Ti2WAu (P4/mmm, no. 123) / DFT-r2SCAN / principal component of the electric field gradient at the titanium site 1.55 ×10²¹ V/m² / EFG asymmetry parameter η at the Ti site 0.00 / absolute value of the nuclear quadrupole coupling constant of titanium 9.24 MHz / frequency of the uppermost Ti NQR line 1.98 MHz / principal component of the electric field gradient at the tungsten site 25.9 ×10²¹ V/m² / EFG asymmetry parameter η at the W site 0.00
Y8SiAs4S3 (R-3m) / DFT-r2SCAN / principal component of the electric field gradient at the silicon site -0.25 ×10²¹ V/m² / EFG asymmetry parameter η at the Si site 0.00 / principal component of the electric field gradient at the sulfur site 1.36 ×10²¹ V/m² / EFG asymmetry parameter η at the S site 0.04 / absolute value of the nuclear quadrupole coupling constant of sulfur 2.29 MHz / frequency of the uppermost S NQR line 1.14 MHz